Computed values

compound & space group & system & functional & calculated smallest direct gap [eV] & lab value \\
\hline
ordered W0.75Mo0.25S0.5Se1.5 & P3m1 & -3% uniaxial strain along [1-100] & HSE06@PBE & 1.841 & - \\
antifluorite magnesium germanide & - & on the lattice of Mg2Si & HSE06 hybrid DFT & 1.872 & unstrained Mg2Ge (Fm-3m): smallest direct gap 1.64 eV \\